## CSi2 in Fddd
PBEsol results
electronic density of states near the Fermi level (within about 0.4 eV): 0.220 states/eV per atom